Simulation summary

crystal, space group, functional, E_f [eV atom⁻¹]
Nb3Ir, Pm-3n, r2SCAN, -0.49
AlKTe2, I4/mcm, r2SCAN, -0.96
barium zincate, I-42d, r2SCAN, -2.17
ordered Ba0.25Sr0.5Ca0.25, P4/mmm, r2SCAN, 0.03
PtNiTl2O6, R3, r²SCAN+U, -0.90
TiCaSrO4, I4mm, r2SCAN, -3.33
AcAuBi2, I4/mmm, r²SCAN+rVV10, -0.71
BiRb2CsO4, Pmn2_1, r2SCAN, -1.37
Cr2Li9F15, P-1, r²SCAN+U, -3.14
MgNaCl3, R3c, r²SCAN+rVV10, -2.17
AcSbTe3S, P4/nmm, r²SCAN+rVV10, -1.01
InNi2CuS4, I-42m, PBEsol, -0.40